Computed values

The (100) facet of rutile VO2 (6.9 Å thin film) was studied in PBEsol, where its mean density of states in a window of roughly ±0.2 eV centred on E_F equals 0.441 states/eV per atom, its spin polarization P close to the Fermi level equals 82.20 % and its largest on-site spin moment equals 1.393 Bohr magnetons.
Within PBEsol, the (11-20) surface of ZrWC2 (P-6m2) (7.6 Å film) is found to have a mean density of states in a window of roughly ±0.2 eV centred on E_F of 0.518 states/eV per atom.
The (110) surface of NiCuAl2 (P4/mmm) (6.1 Å film) was studied in WC, where its mean density of states in a window of roughly ±0.2 eV centred on E_F equals 0.410 states/eV per atom.
Within PBE, the (100) facet of CoB (Pnma) (7.6 Å thin film) is found to have a mean density of states in a window of roughly ±0.2 eV centred on E_F of 0.683 states/eV per atom.
TiIrSi2 (P2_1/m) was studied in PBE, where its mean density of states in a window of roughly ±0.2 eV centred on E_F equals 0.538 states/eV per atom.
The (0001) facet of hexagonal close-packed Li (15.0 Å thin film) was studied in revPBE, where its mean density of states in a window of roughly ±0.2 eV centred on E_F equals 0.483 states/eV per atom.
Within SCAN, TaV (Cmmm) is found to have a mean density of states in a window of roughly ±0.2 eV centred on E_F of 1.688 states/eV per atom and an average Fermi velocity of 4.043 10⁵ m/s.
Within PBEsol, the (010) facet of TaW3Mo (Fmm2) (6.7 Å thin film) is found to have a mean density of states in a window of roughly ±0.2 eV centred on E_F of 0.864 states/eV per atom.